DFT results

DFT-HSE06 gives a vacancy of Ga next to interstitial H in wurtzite GaN (P63mc) (charge +1, spin 3/2, about Cs symmetry, nucleus: Ga with 4 N at 1.93 to 1.94 Å, 1.94 Å from the atom with the most spin, mean of 2 alike, the higher in isotropic coupling's size of 2 such) (remark: a state with opposed spins is lower; the ground state is unsure; the isotropic part lacks core polarization) an A_iso(⁶⁹Ga) of -35.6 MHz and an anisotropic part (A∥ − a_iso)/2 of the ⁶⁹Ga hyperfine interaction of -0.37 MHz. DFT-HSE06 predicts that the nitrogen–vacancy complex (N(O)–V(O)) in monoclinic InGaZnO₄ (IGZO) (P2/m) (Ga and Zn ordered in rows, charge 0, spin 1/2, on the O site with 2 Ga and 2 Zn at a mean 1.99 Å and the O site with 2 Ga and 2 Zn at a mean 2.03 Å, about C1 symmetry, nucleus: Ga with 4 O at 1.90 to 2.07 Å, with the most spin) (remark: this charge is never the stable one; the isotropic part lacks core polarization) has an A_iso(⁶⁹Ga) of 1528 MHz and an anisotropic part (A∥ − a_iso)/2 of the ⁶⁹Ga hyperfine interaction of 48.7 MHz. DD-PBE0 on HSE06 geometries gives Na on Ga's site in beta-Ga2O3 (C2/m) (charge -1, spin 1/2, on the Ga site with 6 O at a mean 2.00 Å, about C1 symmetry, nucleus: Ga with 6 O at 1.94 to 2.05 Å, 2.05 Å from the atom with the most spin) (remark: the isotropic part lacks core polarization) an A_iso(⁶⁹Ga) of -42.5 MHz and an anisotropic part (A∥ − a_iso)/2 of the ⁶⁹Ga hyperfine interaction of -0.28 MHz. r2SCAN on HSE06 geometries predicts that a gallium–phosphorus divacancy (V(Ga)–V(P)) in GaP (gallium(III) phosphide) (charge +1, spin 1/2, about Cs symmetry, nucleus: Ga with 4 P at 2.31 to 2.41 Å, 4.48 Å from the atom with the most spin, mean of 2 alike) (remark: the isotropic part lacks core polarization; in a test radical the isotropic part was over 25% off the all-electron value) has an A_iso(⁶⁹Ga) of -17.9 MHz and an anisotropic part (A∥ − a_iso)/2 of the ⁶⁹Ga hyperfine interaction of -0.58 MHz. r2SCAN on HSE06 geometries gives the gallium–nitrogen complex (Ga(Si)–N(O)) in quartz (silicon dioxide) (P3₂21) (charge 0, spin 1, about C1 symmetry, nucleus: Ga with 3 O at 1.76 to 1.77 Å and 1 N at 2.00 Å, part of the defect, 2.0 Å from the atom with the most spin) (remark: the isotropic part lacks core polarization; in a test radical the isotropic part was over 25% off the all-electron value) an A_iso(⁶⁹Ga) of -54.3 MHz and an anisotropic part (A∥ − a_iso)/2 of the ⁶⁹Ga hyperfine interaction of 0.89 MHz. DFT-HSE06 gives As on Ga's site in zinc-blende GaAs (F-43m) (charge +1, spin 1/2, about Td symmetry, nucleus: Ga with 4 As at 2.45 to 2.46 Å, 4.7 Å from the atom with the most spin, mean of 6 alike) (remark: the isotropic part lacks core polarization) an A_iso(⁶⁹Ga) of 1.82 MHz and an anisotropic part (A∥ − a_iso)/2 of the ⁶⁹Ga hyperfine interaction of 0.09 MHz. DFT-HSE06 gives the gallium–vacancy pair (Ga(Si)–V(Si)) in Si (silicon) (charge 0, spin 1/2, about Cs symmetry, nucleus: Ga with 3 Si at 2.37 to 2.38 Å, part of the defect, 4.06 Å from the atom with the most spin) (remark: rough, as it's sensitive to the k-mesh; the isotropic part lacks core polarization) an A_iso(⁶⁹Ga) of -5.85 MHz and an anisotropic part (A∥ − a_iso)/2 of the ⁶⁹Ga hyperfine interaction of 3.08 MHz.